When MnTe6VW in P3m1 is calculated with r2SCAN meta-GGA, the mass density is 7.01 g/cm3, the decomposition energy (negative if stable) is 78 meV/atom, the cohesive energy Ec is 3.55 eV atom⁻¹ and the DOS at EF is 0.16 per eV per atom.